HSE06-D3(BJ)//r²SCAN+rVV10 predicts that the reaction Hf* + F* + CH3SH(g) → Hf(SCH3)* + HF(g) at a top Hf atom (originally bonded to 6 F; already out on the surface, 6.3 Å from its lattice site) on fluorinated m-HfO2(-111) with 18.3 F/nm² (in a rebuilt form of the surface, 1.31 nm² cell) (remark: not checked against measurements; the surface has many rebuilt forms, and lower ones may exist; the surface is metastable, as it has a lower form) has a ΔE of ligand uptake of 0.74 eV.